First-principles data

## MnS in P4/nmm
PBE results
largest atomic moment: 3.37 μB
magnetisation: 0.00 T
lead of parallel spins over the best other order: -308.1 meV per magnetic atom
experiment: MnS (α, Fm-3m): ordered moment 5 μB (for Mn, 4.2 K)